First-principles data

At the optB86b-vdW level, a sheet of HfZrS4 (remark: doubtful) shows an electron band mass of 0.44 m₀.

At the DFT (PBE) level, La2ScYO6 (space group P2_1/c, #14) shows an electron band mass of 1.53 m₀.

According to DFT (PBEsol), ordered AlP0.2As0.8 (space group R3m, #160) ((0001) biaxial strain, ε = -0.5%) has an electron band mass of 0.31 m₀.

At the PBE+U level, ScInCu2O4 (space group P2/m, #10) (with the lattice vectors of Cu2InAlO4) shows an electron band mass of 0.58 m₀.